DFT results

A surface Mo atom (bonded to 10 Mo, and to Cl and Mo of the adsorbate; 0.1 Å above the adsorbate-free surface's top heavy atom; one of 2 alike) beside the adsorbed product of the step MoOCl4 → MoOCl3* + Cl* on bare Mo(110) surface (adsorbate coverage of 0.89 per nm²) was studied in PBEsol ΔSCF on r2SCAN+rVV10 geometries (remark: its lab check passed, but had no case like this; the product may have lower forms), where its Mo 3d5/2 XPS peak position on a Fermi-referenced binding-energy scale calibrated with one measured line equals 227.77 eV and its binding energy offset of the molybdenum 3d5/2 photoemission peak from the substrate's own peak equals -0.12 eV.